Simulation summary

Calculations on KNaIrO4 in C2/c with r2SCAN+rVV10 yield a crystallographic density Dx of 5.19 g/cc and a cohesive energy Ec of 4.27 eV per atom.
With r2SCAN, we obtain for Mn16Ge9 in I4/mmm a maximum local magnetic moment of 3.93 μ_B, a saturation magnetisation μ_0M_s of 0.00 T, an unsigned degree of spin polarisation at EF of 0.0 % and an energy advantage of parallel spin alignment over the best alternative arrangement of -189 meV per magnetic atom.
Calculations on Li5BrCl4 in Cmc2_1 with PBE yield a formation enthalpy of -1.81 eV per atom.
Calculations on LuMoO4(OH) in P2_12_12_1 with r2SCAN yield a total magnetic moment per atom of 0.00 μB/atom.
With PBEsol+DMFT at 600 K with a fixed double counting, paramagnetic, we obtain for Mo2FeB in Cmcm (double counting: fixed, kelvin: 600) a DMFT gap in the paramagnetic phase of 0.0 eV, a DMFT mass enhancement of 2.9, a DMFT electronic specific heat coefficient per formula unit of 31.6 mJ/(mol K²), a largest long-lived local moment along one axis in paramagnetic DMFT of 1.5 μ_B and a largest DMFT instantaneous local moment m_inst along the spin quantisation axis of 2.22 μ_B.
Calculations on Ac3BiTe6 in R-3c with r2SCAN+D4 yield a crystallographic density Dx of 7.58 g/cc and a formation energy ΔEcp relative to the most competing phases of 87 meV atom⁻¹.
Calculations on Ba2SrV2O8 in R3m with r2SCAN+rVV10 yield a formation enthalpy of -3.18 eV per atom.
Calculations on Li2CuP in P6_3/mmc with PBE yield a shear modulus μ of 45 GPa and an elastic modulus of 109 GPa.